Simulation summary

methyl-functionalized amorphous SiO₂ (model of SiOCH) with 2.8 Si-CH₃/nm² and 1.4 OH/nm², MoO2Cl2 adsorbed on a full inhibitor layer of acetic acid (bound by AcOH + OH* → C2H3O2* + H2O; 0.7 per nm²), 1.45 nm² cell
functional: transition-state theory on HSE06-D3(BJ)//r2SCAN+rVV10
remark: not checked against measurements; one patch of a glass that a learned potential made; the slab may have a lower form; with estimated vibrations
log10 of the molecular desorption rate constant in s⁻¹ at 250 °C: 11.5
log10 of the molecular desorption rate constant in s⁻¹ at 400 °C: 12.7